Calculated properties

[r²SCAN+rVV10] Cs2AsCl5 (I4mm): total magnetic moment per atom = 0.00 μB per atom